Calculated properties

Crystal & Space group & Case & Method & Remark & Result \\
\hline
Cu (copper) & Fm-3m, cubic & freestanding 3.04 nm (100) film, 17-layer slab & RPBE on rescaled r2SCAN geometries & this method missed its lab check on elements' work functions & work function 4.31 eV \\
an adlayer of atomic O on Ru(10-11) & - & 0.93 nm² cell & rev-vdW-DF2 & - & electron work function at a surface coverage of 1.1 nm⁻² 5.36 eV; layer-averaged Bader charge of the adsorbates at a surface density of 1.1 nm⁻² -0.84 e; electron work function at a surface coverage of 4.3 nm⁻² 5.87 eV; layer-averaged Bader charge of the adsorbates at a surface density of 4.3 nm⁻² -0.82 e; electron work function at a surface coverage of 7.6 nm⁻² 6.28 eV; layer-averaged Bader charge of the adsorbates at a surface density of 7.6 nm⁻² -0.79 e \\